First-principles data

Cl-decorated O vacancy near the interface of amorphous Al₂O₃ on amorphous SiO₂, depth in a-Al₂O₃ = 0.6 Å, relative to interface 1
functional: DFT-r2SCAN
remark: one site in one model; a metastable level in HSE06; includes a wider rearrangement of the stack; its depth differs with its charge; the same calculation in HSE06 missed its lab check
+1/0 trap level above the valence band edge of amorphous Al₂O₃: 3.77 eV
0/-1 trap level above the valence band edge of amorphous Al₂O₃: 2.46 eV